SrFeC [P4/nmm] | r2SCAN+rVV10 | mean Bader basin volume (Sr) 25.8 Å³ | mean Bader basin volume (Fe) 9.9 Å³ | mean Bader basin volume (C) 14.8 Å³
AlC₂Cr₄Si [P-6m2, hexagonal] | DFT-r2SCAN | electrons per atom (filled shells, C 2p) 3.2 | band centre from the Fermi level (filled shells, C 2p) -5.01 eV
Ba₂In₃Pd₂ [C2/m, monoclinic] | DFT-r2SCAN | electrons per atom (filled shells, In 5p) 2.4 | band centre from the Fermi level (filled shells, In 5p) -2.34 eV
DyMoNa₂O₈P [Ibca, orthorhombic] | DFT-HSE06 (remark: 4f levels left out) | theoretical least direct gap 5.76 eV